According to r²SCAN, Ta<sub>10</sub>NiIr (P-1) has a mass per unit volume of 16.71 g cm⁻³, a mean nearest-neighbour (NN) spacing of 2.778 Å, a cell length a of 5.388 Å, a unit-cell parameter b of 6.617 Å, a lattice constant c of 6.977 Å and an average distance d<sub>avg</sub> from Ir to the 8 nearest atoms of 2.785 Å. According to r²SCAN, ZrHfRu (I4mm) has a mass per unit volume of 10.95 g cm⁻³, a mean nearest-neighbour (NN) spacing of 2.805 Å, a cell length a of 3.265 Å, a lattice constant c of 10.55 Å and a mean distance between the hafnium site and the 13 closest atoms of 3.064 Å. According to r²SCAN, Na<sub>2</sub>Ag<sub>2</sub>TiSe<sub>4</sub> (C222) has a mass per unit volume of 4.368 g cm⁻³, a mean nearest-neighbour (NN) spacing of 2.634 Å, a cell length a of 5.974 Å, a unit-cell parameter b of 13.16 Å, a lattice constant c of 6.048 Å and a mean distance between the sodium site and the 18 closest atoms of 3.797 Å. According to r²SCAN, Ta4GaC2P (P-6m2) has a mass per unit volume of 12.70 g cm⁻³, a mean nearest-neighbour (NN) spacing of 2.311 Å, a cell length a of 3.223 Å, a lattice constant c of 12.33 Å and a mean distance between the gallium site and the 12 closest atoms of 3.011 Å. According to HSE06, LuAuTe2 (R-3m, #166) has a mass per unit volume of 7.201 g cm⁻³, a mean nearest-neighbour (NN) spacing of 2.686 Å, a cell length a of 4.473 Å, a lattice constant c of 25.03 Å and a mean distance between the lutetium site and the 6 closest atoms of 3.040 Å. At the PBEsol level, Bi (I4/mmm) shows a mass per unit volume of 11.49 g cm⁻³, a mean nearest-neighbour (NN) spacing of 3.403 Å, a cell length a of 3.403 Å, a lattice constant c of 5.215 Å and a mean distance between the bismuth site and the 12 closest atoms of 3.500 Å. In the lab, Bi (R-3m) shows a density of 9.78 g/cm³ (printed as specific gravity). According to PBEsol, SrMnRuAs<sub>2</sub> (F222) (remark: not the ground state) has a mass per unit volume of 6.945 g cm⁻³, a mean nearest-neighbour (NN) spacing of 2.575 Å, a cell length a of 5.613 Å, a unit-cell parameter b of 5.622 Å, a lattice constant c of 11.93 Å and a mean distance between the ruthenium site and the 4 closest atoms of 2.410 Å. According to r²SCAN, Cs<sub>2</sub>KLaI<sub>6</sub> (Fm-3m) has a mass per unit volume of 3.679 g cm⁻³, a mean nearest-neighbour (NN) spacing of 3.451 Å, a cell length a of 12.96 Å and an average distance d<sub>avg</sub> from Cs to the 12 nearest atoms of 4.582 Å. At the PBEsol level, PtCuSbS<sub>2</sub> (Cmc2<sub>1</sub>) shows a mass per unit volume of 7.904 g cm⁻³, a mean nearest-neighbour (NN) spacing of 2.335 Å, a cell length a of 3.877 Å, a unit-cell parameter b of 15.92 Å, a lattice constant c of 6.054 Å and a mean distance between the antimony site and the 4 closest atoms of 2.556 Å. At the PBEsol level, La<sub>2</sub>SeO (P4/mmm) shows a mass per unit volume of 6.823 g cm⁻³, a mean nearest-neighbour (NN) spacing of 2.830 Å, an average distance d<sub>avg</sub> from Se to the 6 nearest atoms of 2.831 Å and an average distance d<sub>avg</sub> from O to the 6 nearest atoms of 2.831 Å. According to PBEsol, inverse Heusler Ti<sub>2</sub>CoGe has a mass per unit volume of 6.908 g cm⁻³, a mean nearest-neighbour (NN) spacing of 2.608 Å, a cell length a of 6.023 Å and a mean distance between the germanium site and the 8 closest atoms of 2.608 Å. According to r²SCAN, InAlAsBi (P-4m2) has a mass per unit volume of 5.871 g cm⁻³, a mean nearest-neighbour (NN) spacing of 2.637 Å, a cell length a of 4.384 Å, a lattice constant c of 12.53 Å and a mean distance between the bismuth site and the 4 closest atoms of 2.787 Å. According to r²SCAN, TaTiCN (Pmm2) has a mass per unit volume of 9.835 g cm⁻³, a mean nearest-neighbour (NN) spacing of 2.197 Å, a cell length a of 2.794 Å, a unit-cell parameter b of 2.973 Å, a lattice constant c of 5.180 Å and a mean distance between the titanium site and the 6 closest atoms of 2.222 Å. At the HSE06 level, Zr<sub>2</sub>Pd<sub>2</sub>AlSb (I-42d) shows a mass per unit volume of 7.369 g cm⁻³, a mean nearest-neighbour (NN) spacing of 2.672 Å, a cell length a of 6.257 Å, a lattice constant c of 12.53 Å and a mean distance between the palladium site and the 8 closest atoms of 2.710 Å. According to r²SCAN, MgHg2Se2Te (Cmc21) has a mass per unit volume of 6.499 g cm⁻³, a mean nearest-neighbour (NN) spacing of 2.657 Å, a cell length a of 4.426 Å, a unit-cell parameter b of 22.78 Å, a lattice constant c of 7.208 Å and a mean distance between the mercury site and the 4 closest atoms of 2.755 Å. At the r²SCAN level, Ga<sub>5</sub>P<sub>3</sub>As<sub>2</sub> (R3m) shows a mass per unit volume of 4.628 g cm⁻³, a mean nearest-neighbour (NN) spacing of 2.377 Å, a cell length a of 3.915 Å, a lattice constant c of 47.95 Å and a mean distance between the gallium site and the 4 closest atoms of 2.398 Å.